Crystal & Space group & Case & Functional & Remark & Result \\
\hline
Ta2W3Ge2Si8 & Fmm2 & +3% biaxial strain in the (001) plane & r2SCAN meta-GGA & - & volume 14.9 Å³ per atom \\
Al2AsSb & Cm & Cm order with 44% unlike pairs & r2SCAN meta-GGA & doubtful: it includes the strain energy of another functional's geometry & energy of formation -0.41 eV per atom \\
AuTlAsCl & P3m1 & at 3 GPa & DFT-LDA & - & density of states within about 0.2 eV of the Fermi level 0.644 states/eV per atom \\
Al$_{10}$NbTa & P312, #149 & - & r2SCAN meta-GGA & doubtful: it includes the strain energy of another functional's geometry & energy of formation -0.21 eV per atom \\
rutile WO2 & P42/mnm & - & SCAN & doubtful & density of states within about 0.2 eV of the Fermi level 0.276 states/eV per atom \\
Mn2Fe2PtNi3 & Amm2 & +1% uniaxial strain along [100] & DFT (PBE) & - & density of states within about 0.2 eV of the Fermi level 0.884 states/eV per atom; spin polarisation near the Fermi level -31.44 %; largest spin moment on one atom 3.107 μB \\
H$_{2}$KLiS$_{2}$ & P$\bar{4}$m2, #115 & at 16 GPa & DFT (PBEsol) & - & hole mass (harmonic mean over directions) 0.910 m_e \\
GeSi & P6$_{3}$mc, #186 & -1.5% biaxial strain in the (11-20) plane & DFT (PBEsol) & - & volume 21.0 Å³ per atom \\
O$_{6}$Si$_{2}$Ti & C222, #21 & - & HSEsol & - & theoretical smallest direct gap 6.013 eV \\
S$_{5}$SeSn$_{6}$ & P$\bar{3}$m1, #164 & - & MACE-MPA-0 (machine-learned potential) & - & elastic constant C44 33.24 GPa; Poisson's ratio (Hill average) 0.336; longitudinal speed of sound in a polycrystal 4.010 km/s; transverse speed of sound in a polycrystal 1.993 km/s; elastic Debye temperature 226.1 K \\
Br$_{2}$ClGe$_{3}$I$_{6}$Rb$_{3}$ & Cm, #8 & +1.5% biaxial strain in the (001) plane, other dimensions held & DFT (PBE) & - & hole mass (harmonic mean over directions) 0.062 m_e \\
Nb2CN & P-3m1 & +2% biaxial strain in the (0001) plane & LAK & - & theoretical band gap 0.00 eV \\
Fe$_{3}$MnNb$_{2}$Si$_{3}$ & Ima2, #46 & - & DFT (PBE) & - & largest spin moment on one atom 2.760 μB \\
Na$_{2}$O$_{3}$Si & Cmc2$_{1}$, #36 & +1% biaxial strain in the (010) plane & HSE06@PBE & - & theoretical smallest direct gap 5.931 eV \\
LiSScTe & Pmm2, #25 & -1% biaxial strain in the (001) plane & PET-OMat-S (machine-learned potential) & - & energy relative to the unstrained cell 1.719 meV/atom; mean in-plane stress, positive in tension -1.264 GPa \\
Pb$_{2}$Se$_{3}$Zn & I4/mmm, #139 & - & r2SCAN meta-GGA & doubtful: so small a gap may close between the k-points & theoretical band gap 0.02 eV \\